Simulation summary

TaAg3 (space group Pm-3m), +3% uniaxial strain along [111], other dimensions held by LAK -> average DOS within approximately ±0.2 eV of the Fermi level 1.651 states/eV per atom
CdZn3O4 (space group Imm2) by DFT (PBEsol) -> mean atomic volume 12.4 Å^3/atom
In3Sb (space group Pmm2), -1.2% biaxial strain in the (100) plane by DFT (PBE) -> mean atomic volume 27.8 Å^3/atom
BaPb3S2Se2 (space group R-3m) by DFT (PBEsol) -> crystal density 7.131 g cm⁻³, nearest-neighbor distance averaged over all atoms 3.032 Å, unit cell dimension a 4.322 Å, unit-cell edge length c 42.37 Å, average distance from the Ba site to its 6 nearest neighbors 3.198 Å
Fe3Pt2Ni7 (space group Pmmm) by DFT (PBEsol) -> average DOS within approximately ±0.4 eV of the Fermi level 0.885 states/eV per atom, spin polarization P close to the Fermi level -55.31 %, maximum local spin moment 3.069 μB
Hf3ZrS6Se2 (space group Pm), +3% biaxial strain in the (001) plane by HSE06 hybrid DFT -> theoretical min. direct gap 1.539 eV
SnSi4C3Ge2 (space group R3m) by PET-MAD-S 1.6 (machine-learned potential) -> softest optical mode frequency at q = 0 (negative if unstable) 51.79 1/cm
Co3PtSi4 (space group R3) by r2SCAN meta-GGA (remark: doubtful: it includes the strain energy of another functional's geometry) -> enthalpy of formation -0.41 eV per atom
BaSr2Zr3O9 (space group P-3m1) by HSE06 hybrid DFT -> theoretical min. direct gap 4.979 eV
Mg2Cd3Zn3O8 (space group P3m1) by SevenNet-0 (machine-learned potential) -> bulk modulus B 107 GPa
IrPtSi2 (space group P2_1/m), +1% biaxial strain in the (010) plane by DFT (PBE) -> average DOS within approximately ±0.2 eV of the Fermi level 0.152 states/eV per atom, E_strain 3.276 meV per atom, average in-plane stress (σ_xx + σ_yy)/2 (tensile > 0) 3.468 GPa
GaAlAsSb (space group P3m1), +1.6% biaxial strain in the (0001) plane, other dimensions held by DFT-LDA -> softest optical mode frequency at q = 0 (negative if unstable) 52.65 1/cm